DFT results

According to r2SCAN+rVV10 with HSE06 band edges, a tetragonal Ta2B(001) contact on orthorhombic CsPbBr3(010) (remark: this method failed a lab check: a barrier's change between two metals on one substrate) has an n-type Schottky barrier height of 0.50 eV.
According to r²SCAN, Mg4Pd3Au2 in C2/m has a gold electric field gradient (Vzz) of 13.5 ×10²¹ V/m², an EFG asymmetry parameter η at the Au site of 0.53, an absolute value of eQV_zz/h at the gold nucleus of 179 MHz and a highest nuclear quadrupole resonance frequency of gold of 93.5 MHz.